First-principles data

When the reaction Ru(chd)(CO)* → Ru(CO)* + chd* on Ru(0001) (chd: 1,3-cyclohexadiene) is calculated with r²SCAN+rVV10//rev-vdW-DF2 (remark: the same calculation in rev-vdW-DF2 missed its lab check; close to its periodic image, so may depend on the cell's size; DFT didn't follow the whole path), the ETS − EIS, with the adsorbed reactant as initial state is 0.84 eV.

When the bond scission of adsorbed CH3C(CH2)N that gives CH3C(CH)N* and H* on molybdenum (110) is calculated with rev-vdW-DF2 (remark: this method missed its lab check), the ETS − EIS, with the adsorbed reactant as initial state is 0.45 eV.